First-principles data

formula, space group, system, theory, WF [eV]
Fe5Si(01-12) surface, "P-3m1, #164", -, DFT (r2SCAN), 4.75
Y2MgO, R-3m, (10-17) surface, DFT (r2SCAN), 3.06
Pt3Be2(11-22) surface, "P-3m1, #164", -, DFT (r2SCAN), 4.83
η2-CuAl, C2/m, (40-1) surface, DFT (PBEsol), 4.44
Co2RuSn(331) surface, "Fm-3m, #225", -, DFT (r2SCAN), 4.78
Ni8ZnSi2(110) surface, "Immm, #71", ISPIN = 1, DFT (r2SCAN), 4.47
La5Sb4I(105) surface, "Immm, #71", -, r2SCAN+rVV10, 3.18
BaCu2Ga, R-3m, (11-26) surface, r2SCAN+rVV10, 2.95
NiCuAl, P3m1, "(11-20) surface, no spin", DFT (r2SCAN), 4.86
W3Mo(331) surface, "Fm-3m, #225", -, DFT (r2SCAN), 4.39
Hf5N2, C2/c, (100) surface, r2SCAN+rVV10, 3.21
Y2IrAl8(112) surface, "P4/mmm, #123", -, DFT (r2SCAN), 4.08